RuGa2 (Fddd); HSE06+D3; theoretical minimum direct band gap 1.61 eV